crystal; symmetry; system; functional; remark; result; observed
Ti3NbSi8; Cm; -; DFT (LDA); doubtful: it includes the strain energy of another functional's geometry; formation enthalpy -0.61 eV atom⁻¹; -
Sn3C2Ge; P3m1; -; DFT (PBEsol); -; volume 19.5 Å^3/atom; -
Fe2CoNi; P4/mmm; -; MACE-MPA-0 (machine-learned potential); -; "C44 126.3 GPa; isotropic Poisson ratio (VRH) 0.351"; -
Sn2CGe; P3m1; -; DFT (PBEsol); -; "DOS within ~0.2 eV of E_F 0.243 states/eV per atom; mean magnitude of the group velocity on the Fermi surface 4.053 10⁵ m/s; G_VRH 31.76 GPa; aggregate Young's modulus Y (VRH) 83.36 GPa; C11 107.1 GPa; C12 54.01 GPa"; -
Cs2In2Fe2O7; P-31m; -; PBE+U; -; total magnetic moment per atom 0.00 μB/atom; -
CaMnSe3; I4/m; under biaxial strain of -0.75% in the (110) plane; SevenNet-l3i5 (machine-learned potential); "not the ground state; doubtful: it relaxed to a cell whose proportions differ from the given one's by over 8%"; volume 22.5 Å^3/atom; -
Ga2AlP3; P3m1; under biaxial strain of +1% in the (11-20) plane; PBE0@PBE; -; calculated VBM–CBM gap 2.90 eV; -
Sn4SiC3; Pmm2; -; DFT (PBE); -; calculated VBM–CBM gap 0.00 eV; -
GeSiO4; I-4; -0.75% biaxial strain in the (110) plane; DFT (PBE); -; "E_strain 0.515 meV atom⁻¹; mean in-plane stress (negative in compression) -0.534 GPa"; -
Ta5NbV2C8; P2/m; -; DFT (r2SCAN); -; "lattice parameter a 6.224 angstrom; b lattice parameter 3.125 angstrom; cell length c 8.794 angstrom; theoretical density 11.61 g/cc; average nearest-neighbor distance 2.185 angstrom; angle between the a and c axes of the conventional cell 90.05 deg"; -
NbMo3Se8; Pmm2; under biaxial strain of -2.25% in the (001) plane, other dimensions fixed; r2SCAN+D3(BJ); -; calculated VBM–CBM gap 0.00 eV; -
B2 CoFe; -; -; AM05; -; total magnetic moment per atom 2.23 μB/atom; saturation moment per atom 2.35 μB (CsCl type (B2), atomically ordered)
matlockite-type BiOBr; -; under biaxial strain of +1.6% in the (001) plane; MACE-MPA-0+D3(BJ) (machine-learned potential); -; "E_strain 4.745 meV atom⁻¹; mean in-plane stress (negative in compression) 2.277 GPa"; -
SiGe2C; P3m1; -; DFT (LDA); -; "DOS within ~0.2 eV of E_F 0.427 states/eV per atom; mean magnitude of the group velocity on the Fermi surface 7.249 10⁵ m/s"; -
Na3As; P6_3/mmc; -; rVV10; doubtful: it includes the strain energy of another functional's geometry; formation enthalpy -0.45 eV atom⁻¹; formation enthalpy -217.7 kJ/mol
InGa2N3; P3m1; under biaxial strain of +3% in the (0001) plane; DFT (LDA); -; conduction-band effective mass 0.07 m_0; -